Computed values

| formula | system | theory | remark | ΔEf w.r.t. 0.5 SrHfO3 + 0.5 CaHfO3 (both perovskite) [meV per formula unit] |
|---|---|---|---|---|
| SrHfO3 (perovskite, 8 f.u. cell, 4 Ca in place of Sr) | one special quasirandom structure, stress-free | PBEsol | not checked against measurements; the perovskite cell's tilts and polarity may come from its cation order | 51.6 |